r2SCAN run on HoZn in Pm-3m finished: 400–700 nm absorption cross section per volume of a sphere in water in the small-particle limit = 15 μm²/μm³, 700–1350 nm absorption cross section per volume of a sphere in water in the small-particle limit = 6.5 μm²/μm³
r2SCAN run on orthorhombic B4HfSc in Immm finished: 400–700 nm absorption cross section per volume of a sphere in water in the small-particle limit = 11 μm²/μm³, 700–1350 nm absorption cross section per volume of a sphere in water in the small-particle limit = 12 μm²/μm³
r2SCAN run on ScNiZn2 in Cmcm finished: 400–700 nm absorption cross section per volume of a sphere in water in the small-particle limit = 16 μm²/μm³, 700–1350 nm absorption cross section per volume of a sphere in water in the small-particle limit = 5.7 μm²/μm³
r2SCAN run on rhombohedral AlCaGa2Pd4 in R-3m finished: 400–700 nm absorption cross section per volume of a sphere in water in the small-particle limit = 34 μm²/μm³, 700–1350 nm absorption cross section per volume of a sphere in water in the small-particle limit = 4.3 μm²/μm³
r2SCAN run on hexagonal GaGeLi in P6_3mc finished: 400–700 nm absorption cross section per volume of a sphere in water in the small-particle limit = 4.4 μm²/μm³, 700–1350 nm absorption cross section per volume of a sphere in water in the small-particle limit = 0.94 μm²/μm³
r2SCAN run on CaIrInGa in Cmc21 finished: 400–700 nm absorption cross section per volume of a sphere in water in the small-particle limit = 21 μm²/μm³, 700–1350 nm absorption cross section per volume of a sphere in water in the small-particle limit = 5.5 μm²/μm³
r2SCAN run on monoclinic Ba3Si2Zn2 in C2/m finished: 400–700 nm absorption cross section per volume of a sphere in water in the small-particle limit = 18 μm²/μm³, 700–1350 nm absorption cross section per volume of a sphere in water in the small-particle limit = 7.1 μm²/μm³
r2SCAN run on Sr2Pt4ZnAl3 in P-4m2 finished: 400–700 nm absorption cross section per volume of a sphere in water in the small-particle limit = 28 μm²/μm³, 700–1350 nm absorption cross section per volume of a sphere in water in the small-particle limit = 5.1 μm²/μm³
r2SCAN run on orthorhombic Pd4Si6Y5 in Immm finished: 400–700 nm absorption cross section per volume of a sphere in water in the small-particle limit = 13 μm²/μm³, 700–1350 nm absorption cross section per volume of a sphere in water in the small-particle limit = 5.4 μm²/μm³
r2SCAN run on orthorhombic C2Mn3Sc in Amm2 finished: 400–700 nm absorption cross section per volume of a sphere in water in the small-particle limit = 14 μm²/μm³, 700–1350 nm absorption cross section per volume of a sphere in water in the small-particle limit = 4.8 μm²/μm³
r2SCAN run on tetragonal B2GaNb2Ru5 in P4/mbm finished: 400–700 nm absorption cross section per volume of a sphere in water in the small-particle limit = 7.9 μm²/μm³, 700–1350 nm absorption cross section per volume of a sphere in water in the small-particle limit = 3.4 μm²/μm³
r2SCAN run on cubic Lu2O7Ta2 in Fd-3m finished: 400–700 nm absorption cross section per volume of a sphere in water in the small-particle limit = 10 μm²/μm³, 700–1350 nm absorption cross section per volume of a sphere in water in the small-particle limit = 14 μm²/μm³